Simulation summary

crystal	method	shortest bond from adsorbate C to surface Mo [Å]	shortest bond from adsorbate H to surface Mo [Å]	shortest bond from adsorbate O to surface Mo [Å]	C-H bond length within the adsorbate [Å]	longest C-C bond length within the adsorbate [Å]	longest C-O bond length within the adsorbate [Å]
CH2C(O)CHC(CH)O adsorbed on Mo(321)	rev-vdW-DF2	2.12	1.97	2.01	1.17	1.46	1.39